Simulation summary

A neutral vacancy on the indium sublattice (VIn) (next to 1 Ga and 3 S) in GaInSSe (R3m, No. 160) (32-atom supercell, referenced to the pure elements) was studied in PET-OMat-S+D3(BJ) (machine-learned potential), where its defect formation enthalpy ΔH_f equals 3.13 eV.
A neutral Ga-on-Se antisite (site 3 of 3) in Ga4Se3S (P-6m2) (48-atom cell, from the pure elements) was studied in r2SCAN+D3(BJ), where its defect formation enthalpy ΔH_f equals 3.44 eV.
A neutral vacancy on the copper sublattice (VCu) in Ba4CuIrZn2 (P-6m2, No. 187) (32-atom supercell, referenced to the pure elements) was studied in r2SCAN+SOC (remark: doubtful: it includes the strain energy of another functional's geometry), where its defect formation enthalpy ΔH_f equals 0.51 eV.
Within HSE06 hybrid DFT, a neutral vacancy on the zirconium sublattice (VZr) (site 1 of 2) in Mo3N6TiZr2 (P312, No. 149) (36-atom supercell, referenced to the pure elements) (remark: doubtful: it includes the strain energy of another functional's geometry) is found to have a defect formation enthalpy ΔH_f of 3.41 eV.
A neutral vacancy on the titanium sublattice (VTi) (site 1 of 2) in C2PSeTi4 (P-6m2, No. 187) (32-atom supercell, referenced to the pure elements) was studied in HSE06 hybrid DFT (remark: doubtful: it includes the strain energy of another functional's geometry), where its defect formation enthalpy ΔH_f equals 4.60 eV.
A neutral Cu-on-Ga antisite (site 3 of 3) in Sr2IrCu3Ga4 (P-4m2) (30-atom cell, from the pure elements) was studied in DFT-LDA (remark: doubtful: it includes the strain energy of another functional's geometry), where its defect formation enthalpy ΔH_f equals 1.52 eV.
A neutral Te vacancy (site 5 of 5) in HfTi4Te10 (P-3m1) (45-atom cell, from the pure elements) was studied in r2SCAN+D3(BJ)-ATM (remark: doubtful: it includes the strain energy of another functional's geometry), where its defect formation enthalpy ΔH_f equals 2.28 eV.
Within MACE-MPA-0 (machine-learned potential), a neutral vacancy on the nickel sublattice (VNi) in Al4NiPt3 (P4/mmm, No. 123) (32-atom supercell, referenced to the pure elements) (remark: doubtful: it relaxed to a cell whose proportions differ from the given one's by over 8%) is found to have a defect formation enthalpy ΔH_f of 1.01 eV.
Within MS-B86bl, a neutral In vacancy (site 5 of 5) in In5AlPSb5 (P1) (36-atom cell, from the pure elements) (remark: doubtful: it includes the strain energy of another functional's geometry) is found to have a defect formation enthalpy ΔH_f of 1.90 eV.
A neutral O vacancy (next to 3 Cr and 1 Mn) in Mn2Cr3FeO8 (R-3m) (28-atom cell, from the pure elements) was studied in HSE06 hybrid DFT (remark: doubtful: it includes the strain energy of another functional's geometry), where its defect formation enthalpy ΔH_f equals 5.37 eV.
Within SG4, a neutral vacancy on the indium sublattice (VIn) (12-fold site) in In6Pd5 (C2/m, No. 12) (in the palladium-rich limit, using a cell of 33 atoms) (remark: doubtful: it includes the strain energy of another functional's geometry) is found to have a defect formation enthalpy ΔH_f of 0.75 eV.
A neutral interstitial boron atom (B(i)) in Cu9NiPt2 (Cmmm, No. 65) (24-atom supercell, referenced to the pure elements) was studied in DFT (PBEsol), where its defect formation enthalpy ΔH_f equals 0.25 eV.